Simulation summary

crystal & space group & functional & remark & alloy formation enthalpy from the Cm parent compounds LiNb3O8 and LiTa3O8 [meV/atom] \\
\hline
LiNb2O8Ta & Cm, no. 8 & optB86b-vdW & doubtful: it includes the strain energy of another functional's geometry & 6.865 \\